First-principles data

Crystal & Space group & Functional & Result \\
\hline
K-Li compound K3Li & Fm-3m, cubic & LDA & density of states within about 0.4 eV of the Fermi energy 0.658 states/eV per atom; mixing energy relative to K and Li in the Im-3m structure 94.59 meV atom⁻¹ \\
NbW & Pm-3m & PBE & density of states within about 0.4 eV of the Fermi energy 0.667 states/eV per atom; highest Γ-point phonon frequency of the simulation cell 229.4 cm⁻¹; mixing energy relative to Nb and W in the Im-3m structure -44.40 meV atom⁻¹ \\
Zr4CN3 & Pm-3m, cubic & PBEsol & density of states within about 0.4 eV of the Fermi energy 0.285 states/eV per atom; G_Hill 169.8 GPa; Young's modulus (Voigt–Reuss–Hill average) 419.0 GPa; highest Γ-point phonon frequency of the simulation cell 549.0 cm⁻¹; ΔH_mix relative to ZrC (Fm-3m) and ZrN (Fm-3m) -33.51 meV atom⁻¹; polycrystalline Poisson's ratio ν (Hill average) 0.234 \\
fcc copper & - & PBE & density of states within about 0.4 eV of the Fermi energy 0.341 states/eV per atom \\
rhodium disulphide & Pa-3, cubic & WC & density of states within about 0.4 eV of the Fermi energy 0.704 states/eV per atom \\
B2 nickel monoaluminide & - & vdW-DF-C09 & density of states within about 0.4 eV of the Fermi energy 0.447 states/eV per atom \\
ScTi3Ru4 & Im-3m & PBE & density of states within about 0.4 eV of the Fermi energy 0.329 states/eV per atom \\
Co-Os-Al compound Co3OsAl4 & Im-3m, cubic & PBEsol & density of states within about 0.4 eV of the Fermi energy 0.440 states/eV per atom; G_Hill 132.7 GPa; Young's modulus (Voigt–Reuss–Hill average) 328.3 GPa; highest Γ-point phonon frequency of the simulation cell 430.8 cm⁻¹; ΔH_mix relative to OsAl (Pm-3m) and CoAl (Pm-3m) 1.933 meV atom⁻¹; polycrystalline Poisson's ratio ν (Hill average) 0.237 \\
face-centered cubic palladium & - & LDA & density of states within about 0.4 eV of the Fermi energy 1.715 states/eV per atom \\
titanium indium nitride Ti3InN4 & Pm-3m, cubic & LDA & density of states within about 0.4 eV of the Fermi energy 0.440 states/eV per atom; G_Hill 160.3 GPa; Young's modulus (Voigt–Reuss–Hill average) 403.4 GPa; ΔH_mix relative to TiN (Fm-3m) and InN (Fm-3m) 261.2 meV atom⁻¹; polycrystalline Poisson's ratio ν (Hill average) 0.259; isotropic aggregate VP 8.662 km/s \\
antifluorite dimagnesium plumbide & - & LDA & density of states within about 0.4 eV of the Fermi energy 0.111 states/eV per atom \\
CrMo3 & Fm-3m & PBEsol & density of states within about 0.4 eV of the Fermi energy 0.689 states/eV per atom; G_Hill 122.9 GPa; Young's modulus (Voigt–Reuss–Hill average) 321.0 GPa; highest Γ-point phonon frequency of the simulation cell 243.0 cm⁻¹; mixing energy relative to Cr and Mo in the Im-3m structure 58.63 meV atom⁻¹; polycrystalline Poisson's ratio ν (Hill average) 0.306 \\